Computed values

With CCSD(T)//ωB97X-D3(BJ), we obtain for the vapor-phase ligand metathesis of SiHF3 with SiH4 giving SiH2F2 and SiH3F (remark: not checked against measurements) a reaction enthalpy ΔHr (298 K) of 36.8 kJ mol⁻¹.